According to ωB97M-V//ωB97X-D3(BJ), gaseous Si(SiH3)Cl3 (name: trichloro(silyl)silane) has an energy change of the cation on relaxation from the neutral geometry of -0.84 eV.
According to ωB97M-V//ωB97X-D3(BJ), gaseous Ti(OtBu) (name: (tert-butoxo)titanium) (remark: a ground state's spin is unsure) has a cation energy change on optimisation from the neutral molecule's geometry (cation isomerises) of 0.05 eV and an anion relaxation energy (E<sub>relaxed</sub> − E<sub>neutral</sub> geometry) of -0.21 eV.
According to ωB97M-V//ωB97X-D3(BJ), gaseous GeI4 (name: germanium tetraiodide) has a cation energy change on optimisation from the neutral molecule's geometry (cation isomerises) of -0.58 eV and an anion relaxation energy (E<sub>relaxed</sub> − E<sub>neutral</sub> geometry) of -0.82 eV.
According to ωB97M-V//ωB97X-D3(BJ), gaseous MgH(OH) (name: hydrido(hydroxo)magnesium) has a cation energy change on optimisation from the neutral molecule's geometry (cation isomerises) of -3.54 eV.